When interstitial C at the Al-terminated θ-CuAl2(001)/Ta-terminated WC-type TaN(0001) coincidence interface (A = 1.08 nm² per solute, coincidence lattice of 3:15 surface meshes, azimuthal rotation 15°, TaN strained by 0.1% and -3.7%) is calculated with RPBE (remark: the same calculation in r2SCAN missed its lab check; an idealized interface, with no sites tried inside the TaN; the fracture surfaces are metastable; may depend strongly on the coverage; the conductor would break within itself first), the ΔW_sep per solute atom (Rice-Wang), solute on the TaN fracture surface, negative for embrittlement is -1.03 eV.
When Ar at the coincidence interface of Mo(110) with Al-terminated α-Al2O3(0001) (one solute atom per 0.77 nm², matched at 11:4 surface cells, rotated by 7.1°, Al2O3 strained by 2.4% and -3.9%) is calculated with DFT (r2SCAN) (remark: this method missed its lab check; an idealized interface, with no sites tried inside the Al2O3; the cell's two interfaces act on each other across the thin layer; a lower, rearranged form isn't counted), the Rice-Wang ΔW_sep per solute, solute retained on the cleaved Mo surface (< 0 embrittling) is -4.40 eV and the areal change in interface separation energy caused by the solute, solute left on the Mo surface is -0.91 J/m².
We ran RPBE on molybdenum at the coincidence-lattice interface of rhodium (111) with the tantalum-terminated (0001) face of WC-type TaN (A = 1.00 nm² per solute, coincidence lattice of 16:13 surface meshes, azimuthal rotation 13.9°, TaN strained by 1.5% and 1.5%) (remark: the same calculation in r2SCAN missed its lab check; an idealized interface, with no sites tried inside the TaN; the conductor would break within itself first) and found that its ΔW_sep per solute atom (Rice-Wang), solute on the TaN fracture surface, negative for embrittlement is 1.41 eV.
We ran DFT (r2SCAN) on fcc Rh Σ5 (001) twist grain boundary containing Hf (one segregated atom for every 0.72 nm² of boundary) (remark: only its sign was checked against measurements) and found that its change in ideal work of separation per segregant atom, Rice-Wang thermodynamic model, segregant at its most favourable site on either fracture surface (negative if embrittling) is 0.06 eV and its areal change in separation energy caused by the solute, for the most favorable site on either fracture surface is 0.01 J/m².
We ran DFT (PBEsol) on Sc segregated to the coincidence interface between Mo(001) and TiN(001) (A = 0.79 nm² per solute, coincidence lattice of 8:9 surface meshes, azimuthal rotation 45°, TiN strained by -0.7% and -0.7%) (remark: the same calculation in r2SCAN missed its lab check; an idealized interface, with no sites tried inside the TiN) and found that its ΔW_sep per solute atom (Rice-Wang), solute on the TiN fracture surface, negative for embrittlement is 3.04 eV.
When Ir at the Cu/TiN coincidence phase boundary with (111) planes facing each other and N-terminated TiN (A = 0.66 nm² per solute, coincidence lattice of 4:3 surface meshes, azimuthal rotation 30°, TiN strained by -2.4% and -2.4%) is calculated with DFT (PBEsol) (remark: the same calculation in r2SCAN missed its lab check; an idealized interface, with no sites tried inside the TiN), the Rice-Wang ΔW_sep per solute, solute retained on the cleaved Cu surface (< 0 embrittling) is 0.15 eV.
We ran RPBE on Ti at the coherent Ir(111)/Ru(0001) interface (one impurity atom per 0.77 nm², near-coincidence match of 1:1 surface cells, in-plane rotation 0°, misfit accommodated by straining the ruthenium 0.5% and 0.5%) (remark: the same calculation in r2SCAN missed its lab check; an idealized interface, with no sites tried inside the Ru; the conductor would break within itself first) and found that its Rice-Wang ΔW_sep per solute, solute retained on the cleaved Ir surface (< 0 embrittling) is -0.55 eV.
We ran DFT (r2SCAN) on Y at the Σ11 (113)[1-10] symmetric tilt grain boundary in fcc Cu (one solute atom per 0.85 nm²) (remark: only its sign was checked against measurements) and found that its change in ideal work of separation per segregant atom, Rice-Wang thermodynamic model, segregant at its most favourable site on either fracture surface (negative if embrittling) is -1.32 eV and its areal change in separation energy caused by the solute, for the most favorable site on either fracture surface is -0.25 J/m².
When Co substituting for Mo at the (211) twin boundary in C11b MoSi2 (one segregated atom for every 0.85 nm² of boundary) is calculated with RPBE (remark: not checked against measurements), the change in ideal work of separation per segregant atom, Rice-Wang thermodynamic model, segregant at its most favourable site on either fracture surface (negative if embrittling) is -1.34 eV.
We ran DFT (r2SCAN) on substitutional Ti on the Si site at the Si-terminated CoSi2(111)/N-terminated WC-type TaN(0001) coincidence interface (A = 0.86 nm² per solute, coincidence lattice of 7:12 surface meshes, azimuthal rotation 10.9°, TaN strained by -2.2% and -2.2%) (remark: this method missed its lab check; an idealized interface, with no sites tried inside the TaN; a lower structure may exist; the clean interface may be only metastable; the conductor would break within itself first; the fracture surfaces are metastable) and found that its ΔW_sep per solute atom (Rice-Wang), solute on the CoSi2 fracture surface, negative for embrittlement is 1.82 eV and its change in work of separation per unit area, solute on the CoSi2 fracture surface is 0.34 J/m².
When Sb-for-Si substitution at the CSL interface of tetragonal MoSi2(110) and TiN(111) (N-terminated) (A = 0.71 nm² per solute, coincidence lattice of 4:9 surface meshes, azimuthal rotation 0.1°, TiN strained by 0.9% and 0.6%) is calculated with DFT (r2SCAN) (remark: this method missed its lab check; an idealized interface, with no sites tried inside the TiN; the fracture surfaces are metastable), the ΔW_sep per solute atom (Rice-Wang), solute on the TiN fracture surface, negative for embrittlement is 0.03 eV and the change in work of separation per unit area, solute on the TiN fracture surface is 0.01 J/m².
When Ru-for-Mo substitution at the commensurate tetragonal MoSi2(110)/β-Si3N4(0001) interface (A = 0.53 nm² per solute, coincidence lattice of 3:1 surface meshes, azimuthal rotation 29.9°, Si3N4 strained by 3.1% and 2.8%) is calculated with DFT (r2SCAN) (remark: this method missed its lab check; an idealized interface, with no sites tried inside the Si3N4; the fracture surfaces are metastable; includes a transfer of charge that parted faces wouldn't have), the ΔW_sep per solute atom (Rice-Wang), solute on the Si3N4 fracture surface, negative for embrittlement is 5.06 eV and the change in work of separation per unit area, solute on the Si3N4 fracture surface is 1.53 J/m².
We ran DFT (r2SCAN) on Nb at the coincidence interface of Ru(0001) with Ta-terminated WC-type TaN(0001) (one solute atom per 1.01 nm², matched at 16:13 surface cells, rotated by 13.9°, TaN strained by 2.2% and 2.2%) (remark: this method missed its lab check; an idealized interface, with no sites tried inside the TaN; the host has moments that may be an artifact; the conductor would break within itself first) and found that its Rice-Wang ΔW_sep per solute, solute retained on the cleaved Ru surface (< 0 embrittling) is -0.37 eV and its areal change in interface separation energy caused by the solute, solute left on the Ru surface is -0.06 J/m².
When molybdenum at the coincidence-lattice interface of copper (111) with the nitrogen-terminated (0001) face of WC-type TaN (A = 0.66 nm² per solute, coincidence lattice of 4:3 surface meshes, azimuthal rotation 30°, TaN strained by -0.6% and -0.6%) is calculated with DFT (r2SCAN) (remark: this method missed its lab check; an idealized interface, with no sites tried inside the TaN; the two sides sheared, so it depends on the coverage; the fracture surfaces are metastable), the Rice-Wang ΔW_sep per solute, solute retained on the cleaved Cu surface (< 0 embrittling) is 2.20 eV and the areal change in interface separation energy caused by the solute, solute left on the Cu surface is 0.53 J/m².
When S substituted on the Ni sublattice at the Si-terminated NiSi2(111) ‖ Si-terminated 3C-SiC(111) coincidence interface (A = 1.13 nm² per solute, coincidence lattice of 9:13 surface meshes, azimuthal rotation 13.9°, SiC strained by 2.9% and 2.9%) is calculated with DFT (PBEsol) (remark: the same calculation in r2SCAN missed its lab check; an idealized interface, with no sites tried inside the SiC; the conductor would break within itself first), the ΔW_sep per solute atom (Rice-Wang), solute on the NiSi2 fracture surface, negative for embrittlement is -1.55 eV.
When Ge impurity at the bcc-Mo Σ11(113)[1-10] STGB (one segregated atom for every 0.99 nm² of boundary) is calculated with DFT (PBEsol) (remark: only its sign in r2SCAN was checked against measurements), the change in ideal work of separation per segregant atom, Rice-Wang thermodynamic model, segregant at its most favourable site on either fracture surface (negative if embrittling) is -1.06 eV.
When Ti substituting for Si at the tetragonal WSi2(110)/Ta-terminated WC-type TaN(0001) coincidence interface (A = 0.71 nm² per solute, coincidence lattice of 4:9 surface meshes, azimuthal rotation 0.2°, TaN strained by 3.1% and 2.3%) is calculated with DFT (r2SCAN) (remark: this method missed its lab check; an idealized interface, with no sites tried inside the TaN; the host has moments that may be an artifact; the conductor would break within itself first), the ΔW_sep per solute atom (Rice-Wang), solute on the WSi2 fracture surface, negative for embrittlement is -0.52 eV and the change in work of separation per unit area, solute on the WSi2 fracture surface is -0.12 J/m².
When N at the Mo(110)/bilayer graphene coincidence interface (1 solute atom/1.12 nm², supercell matching 16:22 surface cells, rotation θ = 6.2°, ε(graphene) = -0.1%, -2.6%) is calculated with rev-vdW-DF2 (remark: the same calculation in r2SCAN missed its lab check; an idealized interface, with no sites tried inside the graphene), the segregation-induced change in the ideal work of separation per solute atom left on the graphene side (Rice-Wang, negative = embrittling) is 5.02 eV.
When H interstitial at the coincidence-site-lattice interface between Al3Sc(111) and O-terminated α-SiO2(0001) (quartz) (A = 0.87 nm² per solute, coincidence lattice of 3:4 surface meshes, azimuthal rotation 30°, SiO2 strained by 1.7% and 1.7%) is calculated with DFT (PBEsol) (remark: the same calculation in r2SCAN missed its lab check; an idealized interface, with no sites tried inside the SiO2; the partner has distorted; a lower structure may exist; on the faces it's nearly two separate defects; the conductor would break within itself first; the fracture surfaces are metastable; the bare oxygen-rich face may have a lower form), the ΔW_sep per solute atom (Rice-Wang), solute on the Al3Sc fracture surface, negative for embrittlement is -0.19 eV.
When interfacial Au at coincident Mo(110)/Ru(0001) (one impurity atom per 1.05 nm², near-coincidence match of 15:16 surface cells, in-plane rotation 24.7°, misfit accommodated by straining the ruthenium 3% and 0.9%) is calculated with DFT (r2SCAN) (remark: this method missed its lab check; an idealized interface, with no sites tried inside the Ru), the Rice-Wang ΔW_sep per solute, solute retained on the cleaved Ru surface (< 0 embrittling) is -0.66 eV and the areal change in interface separation energy caused by the solute, solute left on the Ru surface is -0.10 J/m².
When an atom of nickel in place of silicon at the coincidence boundary between the Si-terminated (111) face of CoSi2 and (0001)-oriented β-Si3N4 (A = 0.49 nm² per solute, coincidence lattice of 4:1 surface meshes, azimuthal rotation 0°, Si3N4 strained by -1.2% and -1.2%) is calculated with RPBE (remark: the same calculation in r2SCAN missed its lab check; an idealized interface, with no sites tried inside the Si3N4; depends on the coverage, as the cell is narrow; the fracture surfaces are metastable), the ΔW_sep per solute atom (Rice-Wang), solute on the CoSi2 fracture surface, negative for embrittlement is -0.44 eV.
We ran DFT (r2SCAN) on Zn at the Ru(0001)/N-terminated wurtzite AlN(000-1) coincidence interface (A = 0.76 nm² per solute, coincidence lattice of 4:3 surface meshes, azimuthal rotation 30°, AlN strained by 0.5% and 0.5%) (remark: this method missed its lab check; an idealized interface, with no sites tried inside the AlN) and found that its Rice-Wang ΔW_sep per solute, solute retained on the cleaved Ru surface (< 0 embrittling) is -0.55 eV and its areal change in interface separation energy caused by the solute, solute left on the Ru surface is -0.12 J/m².
We ran DFT (r2SCAN) on interstitial H at the Σ5 (310)[001] symmetric tilt grain boundary in fluorite CoSi2 (one solute atom per 0.89 nm²) (remark: not checked against measurements; the fracture surfaces are metastable; the host has moments that may be an artifact) and found that its change in ideal work of separation per segregant atom, Rice-Wang thermodynamic model, segregant at its most favourable site on either fracture surface (negative if embrittling) is -0.94 eV, its areal change in separation energy caused by the solute, for the most favorable site on either fracture surface is -0.17 J/m² and its E_seg^FS (interstitial in bulk CoSi2 → lowest-energy site on either fracture surface, negative = bound) is -1.77 eV.
We ran DFT (PBEsol) on Ru substitution for Cu at the (112)[1-10] symmetric tilt GB in CuAl2 (θ phase) (one segregated atom for every 0.83 nm² of boundary) (remark: not checked against measurements; the fracture surfaces are metastable) and found that its Rice-Wang embrittlement energy per solute atom, signed negative for embrittlers and positive for cohesion enhancers, solute not redistributed after cleavage is 1.11 eV.